Q: What does r²SCAN give for an O atom (bonded to 1 In, 1 Ga and 1 Zn; to 1 In, 1 Ga and 2 Zn without the defect; 3.54 Å from the defect) at interstitial H (charge -1; as a hydroxyl; nearest metals Ga at 2.3 Å, Ga at 2.4 Å, Ga at 2.7 Å, Zn at 2.7 Å and Zn at 2.7 Å) in InGaZnO4 with an amorphous structure (remark: such values missed their lab check; a learned potential made the glass; the structure isn't a minimum in HSE06; it may ionize in a larger cell; metals trap two of the electrons, and in HSE06 such forms are almost never as stable as charge +1; includes a lasting rearrangement of the glass; the sign means little, as η is near 1)?
A: The C_Q (e²qQ/h) of ¹⁷O is 4.51 MHz and the asymmetry parameter η of the electric field gradient tensor is 0.92.

Task: estimate the transition-state theory on RPBE//r2SCAN+rVV10 result for the etch step (*O)2SiF2 + H2O(g) → (*O)SiF2(OH) + *OH (H2O breaking the Si-O back bond) on α-quartz SiO2(0001) with a geminal silanol density of 9.7 × 10^14 OH/cm² (cell area 1.44 nm²) (remark: r2SCAN+rVV10 missed its lab check on barriers).
Answer: log10 of the rate of passing over the activation barrier in s⁻¹ per available site, gas reactant at 1 Torr, 250 °C -11.0, log10 of the rate of passing over the activation barrier in s⁻¹ per available site, gas reactant at 1 Torr, 600 °C -5.8, log10 of the rate constant (s⁻¹) from the adsorbed state at 25 °C -15.5, log10 of the rate constant (s⁻¹) from the adsorbed state at 250 °C -4.0 and log10 of the rate constant (s⁻¹) from the adsorbed state at 600 °C 2.2